Computed values

According to r2SCAN+rVV10, polar orthorhombic (Pca21) ZrO2 with N on 1.56% of the anion sites and F on 1.56% of the anion sites (stress-free, Zr32O62NF cell, single domain, axis 1 the long one and 3 along the polarization as counted from fluorite) (remark: not checked against measurements) has a piezoelectric strain constant d$_{33}$ of -2.2 pm/V, a piezoelectric strain constant d$_{31}$ of -2.4 pm/V, a piezoelectric strain constant d$_{32}$ of -3.1 pm/V, a piezoelectric strain constant d$_{15}$ of -2.9 pm/V, a piezoelectric strain constant d$_{24}$ of 8.0 pm/V and a thin-film piezoelectric coefficient d33,f along c, substrate-clamped of -3.94 pm/V.